We ran DFT-PBEsol on the band of the O-H stretch of OH bonded to Hf (the higher in wavenumber of 2 such; one mode per cell) at the reacting site after the step O-H* + O-Hf(OH)3* → (O)2Hf(OH)2* + H2O (earlier: HfCl4 binds at O-H and loses Cl as HCl, then H2O replaces the grafted group's Cl with OH, releasing HCl (three times)) on amorphous SiO2 with 4.1 OH per nm² (1.5 nm² cell) (remark: such values missed their lab check in r2SCAN+rVV10; one small patch, and a learned potential made the glass; the product may have lower forms) and found that its harmonic wavenumber is 3828 cm-1.